Calculated properties

formula; case; theory; remark; result
the reaction CH3OH* → CH3O* + H* on Ru(0001) precovered with 1.9 (EtCp) per nm²; 1.59 nm² cell; r2SCAN+rVV10//rev-vdW-DF2; "the same calculation in rev-vdW-DF2 missed its lab check on clean surfaces' barriers; any barrier to entering the layer is left out"; energy of the transition state relative to the gas-phase reactant -0.07 eV
reaction MoCp(CO)2(NO)* → MoCp(CO)2* + NO* on Mo(110) precovered with 11.4 H per nm²; 1.75 nm² of surface per periodic cell; RPBE//rev-vdW-DF2; only an estimate, as no saddle converged; "energy of the transition state relative to the gas-phase reactant -1.89 eV; energy of the transition state less that on the clean surface, both relative to the gas 1.06 eV"